Computed values

strontium-doped Hf$_{0.75}$Zr$_{0.25}$O$_2$, monoclinic P21/c polymorph, 3.12% cation-site substitution, 1.56% of O sites vacant as compensation, zero pressure, one Hf$_{23}$Zr$_8$SrO$_{63}$ SQS by r2SCAN+rVV10 → mean Bader charge of Sr 1.59 e, mean Bader charge of Hf 2.72 e, mean Bader charge of Zr 2.68 e, mean Bader charge of O -1.36 e
gas-phase dissociative electron attachment e⁻ + 1,4-C6H4F2 → C6H3F2⁻ (SMILES Fc1[c]cc(F)cc1) + H, parent molecule: 1,4-difluorobenzene by CCSD(T)//ωB97X-D3(BJ) (remark: not checked against measurements) → thermochemical threshold energy at 0 K 2.90 eV